DFT results

formula; symmetry; case; method; remark; ionization energy [eV]
(110)-oriented monoclinic Cu2Ge3O8 surface; C2/m, No. 12; thickness t = 9.7 Å; HISS; not the ground state; 8.7
(100)-oriented orthorhombic Ga2BN2P surface; Imm2, No. 44; thickness t = 6.4 Å; PBEsol; -; 5.4
MgCd2STe2; P3m1; (11-20) surface, 11.0 Å film; LDA; -; 5.7
SnZnS2; -; Cu substituting for Zn in a sheet, 1 in 8; HSE12; doubtful; 6.4